Simulation summary

Compound & System & Method & Remark & Result \\
\hline
the gas-phase ligand exchange WH2(O)Cl2 + SiH4 → WH3(O)Cl + SiH3Cl & - & CCSD(T)//ωB97X-D3(BJ) (ωB97X-V for some structures) & not checked against measurements; its basis overbinds saddles with such heavy atoms, so the barrier is probably too low & enthalpy of activation at 298 K (singlet pathway, from separated reactants) 72.9 kJ mol⁻¹ \\
homogeneous gas-phase protolytic reaction between BCl2F and HF producing BClF2 and HCl & - & PBE0-D3(BJ)//ωB97X-D3(BJ) & the same calculation in ωB97M-V missed its lab check on activation energies & enthalpy of activation at 298 K (singlet pathway, from separated reactants) 44.6 kJ mol⁻¹ \\
gas-phase reaction AlH(CH3)2 + HN(CH3)2 → AlH(N(CH3)2)(CH3) + CH4 & - & r2SCAN-D4//ωB97X-D3(BJ) & the same calculation in ωB97M-V missed its lab check on activation energies & enthalpy of activation at 298 K (singlet pathway, from separated reactants) -12.9 kJ mol⁻¹ \\
homogeneous gas-phase protolytic reaction between SiCl(CH3)3 and CH3CH2OH producing SiCl(CH3)2(OCH2CH3) and CH4 & - & PBE0-D3(BJ)//ωB97X-D3(BJ) & the same calculation in ωB97M-V missed its lab check on activation energies & enthalpy of activation at 298 K (singlet pathway, from separated reactants) 149.3 kJ mol⁻¹ \\
gas-phase silylation reaction Hf(N(CH3)2)4 + Si2H6 → Hf(N(CH3)2)3(SiH3) + SiH3N(CH3)2 & - & ωB97M-V//ωB97X-D3(BJ) & not checked against measurements & enthalpy of activation at 298 K (singlet pathway, from separated reactants) 42.4 kJ mol⁻¹ \\
GeH2Cl2 + AlH3 → GeH3Cl + AlH2Cl (gas-phase ligand exchange) & - & ωB97M-V//ωB97X-D3(BJ) & not checked against measurements & enthalpy of activation at 298 K (singlet pathway, from separated reactants) -11.0 kJ mol⁻¹ \\
the gas-phase protolysis NiCp(NO) + HCOOH → Ni(HCOO)(NO) + CpH & - & r2SCAN-D4//ωB97X-D3(BJ) & the same calculation in ωB97M-V missed its lab check on activation energies; the saddle lies below the separated products; spin-contaminated; part of the path wasn't followed, so the barrier may be higher & enthalpy of activation at 298 K (singlet pathway, from separated reactants) 81.0 kJ mol⁻¹ \\
gas-phase reaction MoCp2 + B(OH)(OSiH3)2 → MoH(OB(OSiH3)2)Cp2 & second reactant: a molecular model of boron's hydroxyl; surface modeled: silica & ωB97M-V//ωB97X-D3(BJ) & not checked against measurements & enthalpy of activation at 298 K (singlet pathway, from separated reactants) 43.2 kJ mol⁻¹ \\
gas-phase reaction Ni(acac)2 + SiH2Cl2 → Ni(SiHCl2)(acac) + Hacac & Hacac: acetylacetone (enol), acac: acetylacetonate & PW6B95-D3(BJ)//ωB97X-D3(BJ) & not checked against measurements; the saddle lies below the separated products; a ground state's spin is unsure & H(TS) − H(separated reactants) at 298 K on the triplet (S = 1) surface 121.7 kJ mol⁻¹ \\
protonolysis channel of the gas-phase ZrCl4 + CH3C(O)OH reaction leading to Zr(CH3C(O)O)Cl3 + HCl & - & CCSD(T)//ωB97X-D3(BJ) & the same calculation in ωB97M-V missed its lab check on activation energies; its basis overbinds saddles with such heavy atoms, so the barrier is probably too low & enthalpy of activation at 298 K (singlet pathway, from separated reactants) -2.6 kJ mol⁻¹ \\
gas-phase ligand exchange Mo(CH2CHCH2)Cp(CO)2 + Al(C2H5)3 → Mo(C2H5)Cp(CO)2 + Al(CH2CHCH2)(C2H5)2 & - & PW6B95-D3(BJ)//ωB97X-D3(BJ) & not checked against measurements & enthalpy of activation at 298 K (singlet pathway, from separated reactants) 97.1 kJ mol⁻¹ \\
homogeneous gas-phase protolytic reaction between SiCl(CH3)3 and CH3SH producing SiCl(CH3)2(SCH3) and CH4 & - & PBE0-D3(BJ)//ωB97X-D3(BJ) & the same calculation in ωB97M-V missed its lab check on activation energies & enthalpy of activation at 298 K (singlet pathway, from separated reactants) 191.8 kJ mol⁻¹ \\
gas-phase reaction MoCp2 + SiH(OSiH3)3 → MoH(Si(OSiH3)3)Cp2 & second reactant: a molecular model of a hydride; surface modeled: silica & r2SCAN-D4//ωB97X-D3(BJ) & not checked against measurements & H(TS) − H(separated reactants) at 298 K on the triplet (S = 1) surface 11.7 kJ mol⁻¹ \\
homogeneous gas-phase protolytic reaction between Al(C2H5)2Cl and HCl producing Al(C2H5)Cl2 and C2H6 & - & PW6B95-D3(BJ)//ωB97X-D3(BJ) & the same calculation in ωB97M-V missed its lab check on activation energies & enthalpy of activation at 298 K (singlet pathway, from separated reactants) -2.0 kJ mol⁻¹ \\
protonolysis channel of the gas-phase AlH(CH3)2 + HN(CH3)2 reaction leading to Al(N(CH3)2)(CH3)2 + H2 & - & PBE0-D3(BJ)//ωB97X-D3(BJ) & the same calculation in ωB97M-V missed its lab check on activation energies & enthalpy of activation at 298 K (singlet pathway, from separated reactants) -17.4 kJ mol⁻¹ \\
gas-phase abstraction Rh(C2H4)2(acac) + F → Rh(CH3C(O)CHC(CH2)O)(C2H4)2 + HF & acac: acetylacetonate & PW6B95-D3(BJ)//ωB97X-D3(BJ) & the same calculation in ωB97M-V missed its lab check on activation energies & activation enthalpy ΔH‡ at 298 K for the doublet pathway from isolated reactants -116.9 kJ mol⁻¹ \\
the gas-phase protolysis Si(OCH3)3(OH) + H2O → Si(OCH3)2(OH)2 + CH3OH & - & PBE0-D3(BJ)//ωB97X-D3(BJ) & the same calculation in ωB97M-V missed its lab check on activation energies & enthalpy of activation at 298 K (singlet pathway, from separated reactants) 75.4 kJ mol⁻¹ \\
reaction Rh(C5H5)(cod) + PH3 → Rh(PH2)(cod) + C5H6 in the gas phase & cod: 1,5-cyclooctadiene & ωB97M-V//ωB97X-D3(BJ) & this method missed its lab check on activation energies; the saddle lies below the separated products & enthalpy of activation at 298 K (singlet pathway, from separated reactants) 125.6 kJ mol⁻¹ \\
SiF4 + SiHCl3 → SiCl3SiF3 + HF (silylation, gas phase) & - & r2SCAN-D4//ωB97X-D3(BJ) & not checked against measurements & enthalpy of activation at 298 K (singlet pathway, from separated reactants) 286.4 kJ mol⁻¹ \\
NbF5 + GeH4 → NbHF4 + GeH3F (gas-phase ligand exchange) & - & r2SCAN-D4//ωB97X-D3(BJ) & not checked against measurements; the saddle lies below the separated products & enthalpy of activation at 298 K (singlet pathway, from separated reactants) 100.5 kJ mol⁻¹ \\
the gas-phase ligand exchange WH3(O)F + SiH4 → WH4(O) + SiH3F & - & ωB97M-V//ωB97X-D3(BJ) (ωB97X-V for some structures) & not checked against measurements; the saddle lies below the separated products & enthalpy of activation at 298 K (singlet pathway, from separated reactants) 50.8 kJ mol⁻¹ \\
gas-phase oxidative addition NbCp(CO)3 + CH3CH2I → Nb(C2H5)CpI(CO)3 & - & PBE0-D3(BJ)//ωB97X-D3(BJ) & the same calculation in ωB97M-V missed its lab check on activation energies; backside and radical paths weren't searched & enthalpy of activation at 298 K (singlet pathway, from separated reactants) 8.1 kJ mol⁻¹ \\
BCl2CH2CH3 + Zn(C2H5)2 → BCl(CH2CH3)2 + Zn(C2H5)Cl (gas-phase ligand exchange) & - & ωB97M-V//ωB97X-D3(BJ) & not checked against measurements & enthalpy of activation at 298 K (singlet pathway, from separated reactants) 6.0 kJ mol⁻¹ \\
homogeneous gas-phase protolytic reaction between Nb(NH2)Cl4 and NH3 producing Nb(NH2)2Cl3 and HCl & - & r2SCAN-D4//ωB97X-D3(BJ) & the same calculation in ωB97M-V missed its lab check on activation energies; the saddle lies below the separated products; a lower saddle may exist & enthalpy of activation at 298 K (singlet pathway, from separated reactants) 45.0 kJ mol⁻¹ \\
homogeneous gas-phase protolytic reaction between Ti(CH3)Cl3 and N2H4 producing Ti(NH2NH)(CH3)Cl2 and HCl & - & PW6B95-D3(BJ)//ωB97X-D3(BJ) & the same calculation in ωB97M-V missed its lab check on activation energies; the saddle lies below the separated products & enthalpy of activation at 298 K (singlet pathway, from separated reactants) 6.7 kJ mol⁻¹ \\
NbHCl4 + SiH4 → NbH2Cl3 + SiH3Cl (gas-phase ligand exchange) & - & PW6B95-D3(BJ)//ωB97X-D3(BJ) & not checked against measurements & enthalpy of activation at 298 K (singlet pathway, from separated reactants) 75.9 kJ mol⁻¹ \\
the gas-phase oxygen transfer IrCl(CO)2 + N2O → IrOCl(CO)2 + N2 & - & r2SCAN-D4//ωB97X-D3(BJ) & the same calculation in ωB97M-V missed its lab check on activation energies; part of the path wasn't followed, so the barrier may be higher; strong spin-orbit coupling is left out; a far lower saddle may exist & enthalpy of activation at 298 K (singlet pathway, from separated reactants) 80.9 kJ mol⁻¹ \\
homogeneous gas reaction B(CH3)3 + Cl → B(CH2)(CH3)2 + HCl (abstraction by Cl) & - & r2SCAN-D4//ωB97X-D3(BJ) & the same calculation in ωB97M-V missed its lab check on activation energies; the saddle lies below the separated products; a lower saddle may exist & activation enthalpy ΔH‡ at 298 K for the doublet pathway from isolated reactants -50.4 kJ mol⁻¹ \\
Ni(tmeda)Cl2 + F → Ni(CH3N(CH3)CH2CHN(CH3)CH3)Cl2 + HF in the gas phase & tmeda: tetramethylethylenediamine & PBE0-D3(BJ)//ωB97X-D3(BJ) & the same calculation in ωB97M-V missed its lab check on activation energies; spin-contaminated; part of the path wasn't followed, so the barrier may be higher & activation enthalpy ΔH‡ at 298 K for the doublet pathway from isolated reactants -112.7 kJ mol⁻¹ \\
gas-phase protolysis Ti(N(CH3)2)4 + (CH3)2NNH2 → Ti(CH3N(CH3)NH)(N(CH3)2)3 + HN(CH3)2 & - & r2SCAN-D4//ωB97X-D3(BJ) & the same calculation in ωB97M-V missed its lab check on activation energies & enthalpy of activation at 298 K (singlet pathway, from separated reactants) 21.6 kJ mol⁻¹ \\
MoO2I2 + Al(C2H5)3 → MoO2(C2H5)I + Al(C2H5)2I (gas-phase ligand exchange) & - & PBE0-D3(BJ)//ωB97X-D3(BJ) & not checked against measurements & enthalpy of activation at 298 K (singlet pathway, from separated reactants) -47.0 kJ mol⁻¹ \\
abstraction Si(OCH3)4(g) + OH(g) → Si(OCH2)(OCH3)3(g) + H2O(g) & - & PBE0-D3(BJ)//ωB97X-D3(BJ) & the same calculation in ωB97M-V missed its lab check on activation energies & activation enthalpy ΔH‡ at 298 K for the doublet pathway from isolated reactants -30.8 kJ mol⁻¹ \\